Q: What does ωB97M-V//ωB97X-D3(BJ) give for the gas-phase dissociative electron attachment e⁻ + Hdmae → NMe2⁻ + CH2CH2OH (parent molecule: 2-dimethylaminoethanol) (remark: not checked against measurements)?
A: The thermochemical threshold energy at 0 K is 2.93 eV.

Q: What does r²SCAN-D4//ωB97X-D3(BJ) give for the gas-phase dissociative electron attachment e⁻ + AlH3(SMe2) → AlH3⁻ + Me2S (remark: not checked against measurements)?
A: The thermochemical threshold energy at 0 K is 0.42 eV.

Task: estimate the PBE0-D3(BJ)//ωB97X-D3(BJ) result for the gas-phase dissociative electron attachment e⁻ + CoCp(OH2) → Co(OH2)⁻ (as loosely held pieces) + Cp (remark: not checked against measurements).
Answer: thermochemical threshold energy at 0 K 2.34 eV

Task: estimate the PBE0-D3(BJ)//ωB97X-D3(BJ) result for the ionizing collision of an electron with a free VF4 molecule producing VF3 + F⁺ + 2e (remark: not checked against measurements; a structure keeps a stray imaginary mode).
Answer: thermochemical threshold energy at 0 K 21.98 eV

Task: estimate the B2GP-PLYP-D3(BJ)//ωB97X-D3(BJ) result for the gas-phase dissociative electron attachment e⁻ + CoBr → Co⁻ + Br (remark: not checked against measurements; the double hybrid and the other functionals disagree; spin-contaminated; an electronic state is unsure).
Answer: thermochemical threshold energy at 0 K 1.81 eV

Q: What does ωB97M-V//ωB97X-D3(BJ) give for dissociative electron capture by gaseous WO3 to give WO2 + O⁻ (remark: not checked against measurements; spin-contaminated)?
A: The thermochemical threshold energy at 0 K is 4.54 eV.

Task: estimate the ωB97M-V//ωB97X-D3(BJ) result for the gas-phase dissociative ionization e⁻ + PH2Me → PHMe⁺ + H + 2 e⁻ (remark: not checked against measurements).
Answer: thermochemical threshold energy at 0 K 11.99 eV

Q: What does ωB97M-V//ωB97X-D3(BJ) give for the gas-phase dissociative ionization e⁻ + Si(OtBu) → Si + OtBu⁺ (rearranged) + 2 e⁻ (remark: not checked against measurements)?
A: The thermochemical threshold energy at 0 K is 10.45 eV.

Task: estimate the r²SCAN-D4//ωB97X-D3(BJ) result for the gas-phase dissociative ionization e⁻ + ZnMe(O2CH) → Zn(O2CH)⁺ + CH3 + 2 e⁻ (remark: not checked against measurements).
Answer: thermochemical threshold energy at 0 K 11.34 eV

Task: estimate the CCSD(T)//ωB97X-D3(BJ) result for the gas-phase dissociative electron attachment e⁻ + NMe2Pr → nPr⁻ + NMe2 (parent molecule: N,N-dimethylpropylamine) (remark: not checked against measurements).
Answer: thermochemical threshold energy at 0 K 3.35 eV

Q: What does PBE0-D3(BJ)//ωB97X-D3(BJ) give for electron attachment to an isolated Ir(PF3)3 molecule with dissociation into neutral Ir(PF3)2 and the PF3⁻ anion (remark: not checked against measurements)?
A: The thermochemical threshold energy at 0 K is 2.21 eV.

Q: What does B2GP-PLYP-D3(BJ)//ωB97X-D3(BJ) give for the gas-phase dissociative ionization e⁻ + ZrEtCl2 → ZrEtCl⁺ + Cl + 2 e⁻ (remark: not checked against measurements)?
A: The thermochemical threshold energy at 0 K is 11.71 eV.

Q: What does PBE0-D3(BJ)//ωB97X-D3(BJ) give for the gas-phase ion-pair formation e⁻ + CF3OCF=CF2 → CF3O⁻ + C2F3⁺ + e⁻ (parent molecule: perfluoro(methyl vinyl ether)) (remark: not checked against measurements; a ground state's spin is unsure)?
A: The thermochemical threshold energy at 0 K is 10.14 eV.

Q: What does CCSD(T)//ωB97X-D3(BJ) give for the gas-phase dissociative electron attachment e⁻ + SnFCl → SnCl⁻ + F (remark: not checked against measurements)?
A: The thermochemical threshold energy at 0 K is 3.75 eV.

Q: What does ωB97M-V//ωB97X-D3(BJ) give for dissociative electron capture by gaseous GeH2I2 to give GeHI2 + H⁻ (remark: not checked against measurements)?
A: The thermochemical threshold energy at 0 K is 2.44 eV.

Task: estimate the ωB97M-V//ωB97X-D3(BJ) result for the gas-phase dissociative ionization e⁻ + SnH2(thf) → SnH2 + THF⁺ + 2 e⁻ (thf: tetrahydrofuran) (remark: not checked against measurements).
Answer: thermochemical threshold energy at 0 K 9.93 eV